{"compound": "(111)-oriented TiN with one NH on every N site of the next growth layer", "system": "Si atom (in C4H13N2Si; bonded to H and 2 N, and to N of the surface) of the adsorbed product of the step N-H* + SiH(NMe2)3 → N-SiH(NMe2)2* + HNMe2, adsorbed at an areal density of 1.08/nm²", "method": "r2SCAN on r2SCAN+rVV10 geometries", "remark": "an idealized termination; the product may have lower forms; the hole is probably overscreened in this small cell", "net Bader charge of the core-ionized silicon atom, core-hole charge included [e]": 2.68, "adsorbate Bader electron gain in the core-hole state (overstates charge transfer)": 0.61}
{"compound": "GaAs", "system": "silicon–carbon complex (Si_Ga–C_As), charge 0, atom: Si with 1 C at 1.90 Å and 3 As at 2.45 Å, part of the defect", "method": "r²SCAN", "ground-state q_Bader(Si) [e]": 1.57}
{"compound": "amorphous SiO2 sandwiched between Ru(0001) electrodes with 1.1 additional O atoms/nm²", "system": "Si atom (bonded to 3 O at 1.63 to 1.68 Å and 1 N at 1.65 Å; bonded to the added N; 4.6 Å into the amorphous SiO2 from the electrode's outer plane) at N on O's site (4.4 Å into the amorphous SiO2 from the electrode's outer plane) in a stack", "method": "r²SCAN", "remark": "one small model of the interface", "net atomic charge of Si from Bader analysis of the ground state [e]": 3.32, "change in the atom's electron count on creating its core hole, for bands within about 1 eV of the Fermi level": -0.07}
{"compound": "β-Si3N4", "system": "vacancy–titanium complex (V_N–Ti_Si), charge q = +3, host site N (CN 3, d(N–Si) = 1.73 Å)", "method": "r²SCAN", "Si Bader charge (mean of 2 atoms, 3.5 Å from defect centre) [e]": 2.96, "atoms-in-molecules (AIM) charge of one nitrogen atom 3.6 Å from the defect's center [e]": -2.30, "N Bader charge (mean of 2 atoms, 4.1 Å from defect centre) [e]": -2.30, "atoms-in-molecules (AIM) charge of one nitrogen atom 4.3 Å from the defect's center [e]": -2.29}
{"compound": "OsAl", "space_group": "Pm-3m", "system": "Si migration by the vacancy mechanism, starting from Si on Os's site and a vacancy of Os, whose lowest pair has Si moved to Al's site", "method": "r²SCAN", "QTAIM (Bader) net atomic charge of Si at the saddle point [e]": 1.27, "magnetic moment of Si at the transition state [μB]": 0, "saddle-point relaxation volume [Å^3]": 3.6, "minimum Si-Os distance at the transition state [Å]": 2.32, "minimum Si-Al distance at the transition state [Å]": 2.73}
{"compound": "4H-SiC", "system": "boron–arsenic complex (B_Si–As_Si), 4H, q = 0, Si site with 4 C at 1.88–1.89 Å and Si site with 4 C at 1.89–1.90 Å", "method": "r²SCAN", "Si Bader charge (mean of 2 atoms, 3.4 Å from defect centre) [e]": 2.71, "Si Bader charge (mean of 2 atoms, 4.0 Å from defect centre) [e]": 2.71, "Si Bader charge (mean of 2 atoms, 4.4 Å from defect centre) [e]": 2.73, "atoms-in-molecules (AIM) charge of one carbon atom 4.5 Å from the defect's center [e]": -2.73}
{"compound": "zinc-blende SiGe", "system": "antimony–phosphorus complex (Sb_Si–P_Ge), ordered alloy phase, net charge 0", "method": "r²SCAN", "Si Bader charge (mean of 2 atoms, 6.4 Å from defect centre) [e]": 0.35}
{"compound": "ZrSiO4", "space_group": "I41/amd, tetragonal", "system": "hydrogen–vacancy complex (H_i–V_Zr), net charge -3 e", "method": "r²SCAN", "atoms-in-molecules (AIM) charge of one silicon atom 3.0 Å from the defect's center [e]": 3.19, "atoms-in-molecules (AIM) charge of one oxygen atom 3.1 Å from the defect's center [e]": -1.45, "atoms-in-molecules (AIM) charge of one zirconium atom 3.2 Å from the defect's center [e]": 2.74, "atoms-in-molecules (AIM) charge of one silicon atom 3.3 Å from the defect's center [e]": 3.19, "atoms-in-molecules (AIM) charge of one oxygen atom 3.6 Å from the defect's center [e]": -1.49, "atoms-in-molecules (AIM) charge of one oxygen atom 3.7 Å from the defect's center [e]": -1.49}
{"compound": "H-capped Si(110) with H bonded 1:1 to the top-layer Si atoms", "system": "surface Si atom (bonded to H and 2 Si, and to O of the adsorbate; 0.3 Å above the adsorbate-free surface's top heavy atom; one of 2 alike) beside reacted RuO4 (split into HO3Ru (with H from the slab, on Si) and O (on Si)), adsorbed at an areal density of 0.80/nm²", "method": "r2SCAN on r2SCAN+rVV10 geometries", "remark": "other products may be lower", "Bader atomic charge q(Si) in the electronic ground state [e]": 1.33, "net Bader charge of the core-ionized silicon atom, core-hole charge included [e]": 0.49, "difference between the highest and lowest initial-state Si 2p3/2 shifts of like atoms [eV]": 0.10}